Simulation summary

formula	space group	system	method	cell volume per atom [Å3/atom]
MgCu2SiSeTe3	Cm, no. 8	-	HSE	26.5
AlGaNP	P1, no. 1	+0.75% axial strain in the [100] direction	HSE	15.3
MgV2Te4	C2/m	-	GGA-PBEsol	24.6
TiNbGaC	P-6m2, no. 187	-	GGA-PBEsol	13.7